Calculated properties

compound; case; theory; remark; result
bilayer of a-Al2O3 on top of a-InGaZnO4; "O vacancy with added S (charge 0; 1.6 Å into the amorphous InGaZnO4 from the interface; nearest its centre are S at 0.0 Å, Ga at 2.3 Å and In at 2.5 Å) in a stack"; PBEsol on HSE06 geometries; "atoms' shifts narrowly missed their lab check; one small model of the interface"; "change in initial-state Ga 2p binding energy caused by the defect at one atom 2.3 Å from its centre 0.67 eV; change in initial-state In 3d binding energy caused by the defect at one atom 2.5 Å from its centre 0.17 eV; change in initial-state In 3d binding energy caused by the defect at one atom 2.6 Å from its centre 0.22 eV; change in initial-state In 3d binding energy caused by the defect at one atom 2.8 Å from its centre 0.14 eV; change in initial-state O 1s binding energy caused by the defect at one atom 2.9 Å from its centre -0.15 eV; initial-state O 1s core-level shift (CLS) in binding energy due to the defect for a single atom at 3.0 Å from its centre (lower in value of 2 inequivalent sites there) -0.13 eV"
Si3N4 on polar Al0.25Ga0.75N surfaces; "N vacancy (charge +1; 3.3 Å into the Al0.25Ga0.75N from the interface at the N face (000-1) of Al0.25Ga0.75N; nearest its centre are Ga at 1.8 Å, Ga at 1.9 Å and Ga at 2.1 Å) in a stack"; PBEsol on HSE06 geometries; "atoms' shifts narrowly missed their lab check; one small model of the interface"; "change in initial-state Ga 2p binding energy caused by the defect at one atom 1.8 Å from its centre 0.82 eV; change in initial-state Ga 2p binding energy caused by the defect at one atom 1.9 Å from its centre 0.81 eV; change in initial-state Ga 2p binding energy caused by the defect at one atom 2.1 Å from its centre 0.89 eV; change in initial-state Al 2p binding energy caused by the defect at one atom 2.2 Å from its centre 1.11 eV; change in initial-state N 1s binding energy caused by the defect at one atom 2.8 Å from its centre 0.83 eV; change in initial-state N 1s binding energy caused by the defect at one atom 3.0 Å from its centre 0.58 eV"
Al0.25Ga0.75N coherently grown on (0001)-oriented GaN; "N vacancy with added F (charge 0; 2.2 Å into the GaN from the interface at the Ga face (0001) of GaN; nearest its centre are F at 0.0 Å, Ga at 1.9 Å and Ga at 1.9 Å) in a stack"; PBEsol on HSE06 geometries; "atoms' shifts narrowly missed their lab check; one small model of the interface; the alloy is an ordered stand-in"; "initial-state Ga 2p core-level shift (CLS) in binding energy due to the defect for a single atom at 1.9 Å from its centre (lower in value of 2 inequivalent sites there) 0.41 eV; defect-induced initial-state Ga 2p binding-energy shift for one atom 1.9 Å from the defect center (higher-valued of 2 site types at that distance) 0.49 eV; change in initial-state Ga 2p binding energy caused by the defect at one atom 2.3 Å from its centre 0.07 eV; change in initial-state N 1s binding energy caused by the defect at one atom 2.5 Å from its centre -0.04 eV; change in initial-state N 1s binding energy caused by the defect at one atom 2.6 Å from its centre -0.04 eV; initial-state Ga 2p core-level shift (CLS) in binding energy due to the defect for a single atom at 2.8 Å from its centre (lower in value of 2 inequivalent sites there) -0.14 eV"
Al2O3/Al0.25Ga0.75N(0001); "Ga dangling bond (backed by three N) with added F (charge 0; 0.2 Å into the Al0.25Ga0.75N from the interface at the Ga face (0001) of Al0.25Ga0.75N; nearest its centre are F at 0.9 Å, Ga at 0.9 Å and N at 2.2 Å) in a stack"; PBEsol on HSE06 geometries; "atoms' shifts narrowly missed their lab check; one small model of the interface; the glass has partly ordered"; "change in initial-state Ga 2p binding energy caused by the defect at one atom 0.9 Å from its centre 0.34 eV; change in initial-state N 1s binding energy caused by the defect at one atom 2.2 Å from its centre 0.11 eV; change in initial-state N 1s binding energy caused by the defect at one atom 2.3 Å from its centre 0.24 eV; change in initial-state N 1s binding energy caused by the defect at one atom 2.4 Å from its centre 0.31 eV; change in initial-state Al 2p binding energy caused by the defect at one atom 2.7 Å from its centre -0.02 eV; change in initial-state O 1s binding energy caused by the defect at one atom 2.9 Å from its centre -0.23 eV"